The etch step *IrF + *F → IrF2(g) (the Ir is an adatom, and takes F from the terrace) on Ir(111) with 1.0 F per nm² on its terrace (1.02 nm² cell) was studied in rev-vdW-DF2//r²SCAN+rVV10 (remark: not checked against measurements; its electronic state is in doubt; the open-shell product is less sure), where its reaction energy to the separated products equals 4.36 eV and its product desorption energy equals 4.03 eV. Se on O's site in InGaZnO4 (P2/m) (with its cations ordered, on the O site with 2 Ga + 2 Zn neighbours at a mean 2.03 Å, net spin 1 μB at charge +1 and 0 μB at charge 0, in a metastable form at charge 0) was studied in DD-r²SCAN + one-dimensional multiphonon theory with HSE06 coupling (remark: one charge is never the lowest (negative U); other routes probably dominate; depends on where the coupling is taken; such values missed their lab check badly, and real capture can be far faster), where its electron capture cross section by direct multiphonon emission at 300 K for the defect in charge state +1 equals 2.2e-21 cm². Within ωB97M-V//ωB97X-D3(BJ), the gas-phase dissociation GaCl2(SMe)⁻ → GaCl2⁻ + SMe (remark: not checked against measurements) is found to have a 0 K dissociation energy of 1.62 eV. Within RPBE//rev-vdW-DF2, the reaction Co(Cp)* → Co* + (Cp)* on Co(0001) (remark: the saddle has no imaginary mode on a rigid slab) is found to have an activation energy (Ea) relative to the adsorbed reactant state of 1.23 eV. Within r²SCAN+rVV10, vacancy-compensated Be-doped Hf0.5Zr0.5O2 (monoclinic, P21/c) with 9.38% Be on cation sites and 4.69% vacancies on O sites (cell and ions relaxed to zero stress, single Zr15Hf14Be3O61 SQS cell) (remark: not checked against measurements) is found to have a calculated VBM–CBM gap (counting any defect levels) of 3.96 eV. gaseous InH3(NHMe2) (name: (dimethylamine)trihydridoindium) was studied in r²SCAN-D4//ωB97X-D3(BJ) (remark: not checked against measurements), where its IP_vert equals 9.20 eV and its adiabatic IE to a weakly bound cationic complex of fragments equals 7.36 eV. Within DFT (r2SCAN), an O vacancy holding one H in amorphous In-Ga-Zn oxide (In:Ga:Zn = 3:1:2) (charge +1, with H bonded to Zn at 1.65 Å, Zn at 1.72 Å, and 2.82 Å from the nearest O) (remark: a learned potential made the glass; this method's wavenumbers just missed their lab check) is found to have an ω_max of H (harmonic) of 1441 cm-1 and a q_Bader(H) of -0.44 e. Sb replacing Al (Sb_Al) in sapphire (alumina) (net charge -2 e) was studied in DFT (r2SCAN), where its Bader atomic charge at a single O site (distance to defect centre: 4.2 Å) equals -1.66 e. gaseous NiF3⁺ (quintet, cation of: nickel trifluoride) was studied in PBE0-D3(BJ)//ωB97X-D3(BJ) (remark: the triplet is spin-contaminated, so the true gap may differ much; a ground state's spin is unsure), where its electronic energy of the S = 1 state relative to the S = 2 state equals 0.07 eV. Ru(C6H6)(tmm) adsorbed on Ru(0001) (tmm: trimethylenemethane) was studied in rev-vdW-DF2, where its ΔE_ZPE upon adsorption equals -0.07 eV, its net Bader charge of the adsorbate equals -0.01 e, its ΔΦ (after minus before adsorption) at one adsorbate per 1.59 nm² equals -1.00 eV and its highest harmonic vibrational frequency of the adsorbate equals 3121 cm-1. Within r²SCAN+rVV10, a C atom (bonded to 3 H and C; 3.3 Å above the adsorbate-free surface's top heavy atom; one of 3 alike) of intact adsorbed Si(OEt)4 on bare, unpassivated (110) RuAl (1.00 nm⁻² coverage) (remark: at best metastable, as a reacted form is lower) is found to have a d_min(C–H) of 1.09 angstrom, a max. C-H bond distance of 1.10 angstrom and a bond length d(C-C) of 1.51 angstrom. a freestanding HfO2 membrane with (001) faces and 4 cation layers, derived from the monoclinic P21/c polymorph (uncovered surfaces) was studied in HSE06 on r²SCAN+rVV10 geometries (remark: not checked against measurements; the k-mesh can miss a band edge), where its ionisation energy (mean of both faces) equals 8.12 eV, its average electron affinity (EA) of the top and bottom surfaces equals 2.85 eV and its calculated VBM–CBM gap (counting any surface states) equals 5.27 eV. Within r²SCAN on r²SCAN+rVV10 geometries, a free-standing (101) film of 8 cation layers cut from polar orthorhombic (Pca21) ZrO2 (polar axis c, with 1 × (3 O replaced by 2 N) on each face per 37 Å² cell, faces named by its polarization as cut) (remark: not checked against measurements; the film left that phase as it relaxed, and what it became depends on the search) is found to have a surface excess energy per unit area, averaged over the top and bottom surfaces and referenced to the crystal and free NH3 and H2O at 0 K of 3.650 J/m², a relative energy (references: monoclinic P21/c bulk, free NH3 and free H2O, 0 K) of 1105.9 meV per cation, a substitution energy relative to the bare film per 3 O replaced with 2 N, with NH3 as reactant and H2O as product (negative if favourable) of 4.047 eV and a vacuum level of the positively polarized surface relative to the negatively polarized surface of -0.05 eV. Within ωB97X-D3(BJ), gaseous Zn(OtBu) (name: (tert-butoxo)zinc) is found to have a zero-point energy EZP of 3.412 eV. Within rev-vdW-DF2, SiHBr2* → SiBr2* + H* on the Si-terminated Mo3Si(110) surface (remark: this method missed its lab check) is found to have an activation energy (Ea) relative to the adsorbed reactant state of 0.45 eV. Within r²SCAN ΔSCF on r²SCAN+rVV10 geometries, an O atom (in O4Ru; bonded to Ru, and to C of the surface) of reacted RuO4 (turned into CH3O4Ru (with CH3 from the slab, on Si)) on amorphous SiO2 with a surface Si-CH3 density of 4.1 nm⁻² (0.69 nm⁻² coverage) (remark: its lab check passed, but had no case like this; one small patch, and a learned potential made the glass; other products may be lower; less sure, as electrons probably drifted into a level that the hole pulls down) is found to have an O 1s BE (vs. E_vac of the adsorbate-free surface, one-point calibration to experiment) of 537.56 eV, an O 1s binding energy shift relative to the substrate peak of 0.22 eV and a final-state term of ΔEB(O 1s) relative to the substrate peak of -0.89 eV.